DFT results

Formula; Symmetry; Method; Remark; Result
CrVAs2O6; P-31c, No. 163; r2SCAN+rVV10; the magnetic order is undecided; magnetisation 0.00 T
LiAuF4; C2/m; G0W0@r2SCAN (with r2SCAN's spin-orbit coupling added); -; "calculated least direct gap by G0W0 with spin-orbit coupling 6.23 eV; calculated excess of the least direct gap over the band gap by G0W0 with spin-orbit coupling 0.07 eV"
Zr5ZnIn3; P6_3/mcm, No. 193; DFT (r2SCAN); -; "density 7.39 g/cm³; energy above competing phases -5 meV/atom; cohesive energy 4.51 eV/atom; states at Fermi level 0.88 per eV per atom"
ordered Hf0.5Zr0.5SeS; P3m1, No. 156; DD-r2SCANH with spin-orbit coupling; -; calculated band gap 1.3 eV